Calculated properties

The reaction Si-H + H2O → Si-OH + H2 of one molecule with one Si-H bond in hydrogenated amorphous silicon-carbon alloy (a-SiC:H) with 42 at.% H (model composition Si₄₀C₄₄H₆₀) (one bond (1.48 Å) selected as representative, nearest neighbors of the attacked Si: H 1.48 Å, C 1.87 Å, C 1.89 Å, C 1.90 Å, leaving H bonded to 1 Si) was studied in PBE0-D3(BJ) on r²SCAN+rVV10 geometries (remark: not checked against measurements; the glass is a bond-switching model), where its initial-state energy (molecule next to the bond) referenced to the free gas and the bare glass equals -0.31 eV.
An O atom (bonded to 2 In and 1 Ga at 1.80 to 2.12 Å) (the lower in coupling of 2 such) in amorphous mixed oxide of indium, gallium and zinc in the atomic proportions 2:2:1 (defect-free quenched configuration #2) was studied in DFT-r2SCAN (remark: such values missed their lab check; a learned potential made the glass), where its ¹⁷O quadrupolar coupling constant C_Q equals -3.72 MHz and its electric field gradient asymmetry parameter equals 0.72.